With ωB97M-V//PBE0-D3(BJ), we obtain for the gas-phase reaction Ti(NMe2)3(NiPr2) → TiH(NMe2)3 + iPrN=CMe2 (remark: not checked against measurements) a reaction enthalpy at 298 K of 160.7 kJ/mol, a Gibbs energy of reaction at 298 K and 1 bar of 100 kJ/mol, a Gibbs energy of reaction at 500 K and 1 bar of 57 kJ/mol and a Gibbs energy of reaction at 700 K and 1 bar of 15 kJ/mol.

With r2SCAN on r2SCAN+rVV10 geometries, we obtain for an O atom (bonded to S, and to Si of the surface; one of 2 alike) of intact adsorbed SO2 on bare Si(100) in the p(2×2) buckled-dimer reconstruction (areal coverage of 0.85 per square nanometer) a Bader charge of O (ground state) of -1.34 e, a Bader charge of O (with the core hole, counting its charge) of -0.81 e, an adsorbate's gain of Bader electrons with the core hole (which overstates the charge transfer) of 0.31 and a range of the initial-state O 1s shifts over the like atoms (highest less lowest) of 0.08 eV.

Calculations on one Kr atom in amorphous Si2N2O with r2SCAN on r2SCAN+rVV10 geometries (remark: not checked against measurements; a learned potential made the glass; in some cells counted from a lower form of the glass) yield a solution energy at the lowest site (from the free gas, negative if bound, median over 5 cells) of 0.98 eV.

Calculations on an O atom (bonded to 3 Ga; 2.90 Å from the defect) at an O vacancy (charge +2; the missing O was bonded to 1 In and 2 Ga; nearest metals Ga at 2.0 Å, In at 2.4 Å, Ga at 2.5 Å, Ga at 3.4 Å and Ga at 3.7 Å) in amorphous InGaO_x (In/Ga = 1/5) with DFT-r2SCAN (remark: such values missed their lab check; a learned potential made the glass; the structure isn't a minimum in HSE06; includes a lasting rearrangement of the glass) yield a quadrupole coupling C_Q of ¹⁷O of 5.34 MHz and a field-gradient asymmetry η of 0.52.

Calculations on H atom transfer from adsorbed CH3CHCHC to the Al-terminated θ-CuAl2(001) surface, leaving CH3CCHC* with r2SCAN+rVV10//rev-vdW-DF2 (remark: the same calculation in rev-vdW-DF2 missed its lab check) yield an activation barrier from the adsorbed reactant of 1.33 eV.

Calculations on the gas-phase reaction ZnMe(OiPr) → ZnHMe + Me2CO with CCSD(T)//PBE0-D3(BJ) (remark: not checked against measurements) yield a reaction enthalpy at 298 K of 101.9 kJ/mol.

Calculations on an Al atom (in C2H6Al; bonded to 2 C, and to 2 O of the surface) of reacted AlMe3 (split into C2H6Al (on O) and CH3 (on Si)) on amorphous SiO2 bearing 4.1 OH groups per square nanometer (areal coverage of 0.69 per square nanometer) with PBEsol ΔSCF on r2SCAN+rVV10 geometries (remark: not checked against measurements; one small patch, and a learned potential made the glass; the surface is metastable, as it has a lower form; other products may be lower) yield a core-level Al 2p3/2 binding-energy shift (relative to Al bonded to 3 C in gaseous AlMe3) of -0.36 eV.

Calculations on Y(Si) in 4H-silicon carbide (4H structure, k site of the Si sublattice, defect charge -1, 1e20 defects per cm³, phonon-carrier scattering excluded) with PBEsol (partly with r2SCAN force constants) + T-matrix and Boltzmann transport (remark: the same calculation in r2SCAN missed its lab check on dopants that give free carriers; from a small supercell, whose images affect the defect strongly) yield a mean phonon-defect scattering rate from the mass change alone (2 THz) of 0.47 ns⁻¹, a mean phonon-defect scattering rate from the mass change alone (3 THz) of 3.2 ns⁻¹, a mean phonon-defect scattering rate from the mass change alone (4 THz) of 17 ns⁻¹, a mean phonon-defect scattering rate from the mass change alone (6 THz) of 280 ns⁻¹, a mean phonon-defect scattering rate from the mass change alone (8 THz) of 79 ns⁻¹ and a mean phonon-defect scattering rate from the mass change alone (12 THz) of 57 ns⁻¹.